Calculated properties

zinc-blende Si0.5Sn0.5 was studied in DFT (PBEsol), where its energy relative to the P-3m1 structure equals -86.48 meV/atom.